Compound & Space group & Method & Result \\
\hline
cubic Hf₄Ta₄Mn₇Ru & P4̄3m & r²SCAN & density 13.34 g/cm³; mean distance to the nearest neighbour 2.676 Å; lattice constant a 6.210 Å; mean distance from Mn to its 8 nearest neighbours 2.685 Å; mean distance from Ru to its 8 nearest neighbours 2.713 Å \\
orthorhombic Ni₂Cu₂AlIn₂ & Amm2 & r²SCAN & density 8.433 g/cm³; mean distance to the nearest neighbour 2.581 Å; lattice constant a 4.364 Å; lattice constant b 4.362 Å; lattice constant c 20.73 Å; mean distance from Al to its 14 nearest neighbours 2.800 Å \\
triclinic LiLuSeS & P1 & HSE & density 5.835 g/cm³; mean distance to the nearest neighbour 2.695 Å; lattice constant a 6.706 Å; lattice constant b 6.762 Å; lattice constant c 6.768 Å; mean distance from S to its 6 nearest neighbours 2.721 Å \\
Zr4Sn4Fe2CoNi & P4 & GGA-PBEsol & density 8.519 g/cm³; mean distance to the nearest neighbour 2.563 Å; lattice constant a 6.531 Å; lattice constant c 4.885 Å; mean distance from Co to its nearest neighbour 2.247 Å; mean distance from Ni to its nearest neighbour 2.292 Å \\